First-principles data

Formula, System, Functional, Remark, Thermodynamic charge-state transition energy (0/-1) from the valence band top of Si₀.₂₅Ge₀.₇₅ [eV]
an O vacancy with added H near the interface of SiO2 on relaxed Si0.25Ge0.75(001), 0.0 Å into the amorphous SiO2 from interface 1, TASK, one site in one model; one charge is only metastable; the same calculation in HSE06 missed its lab check, -0.11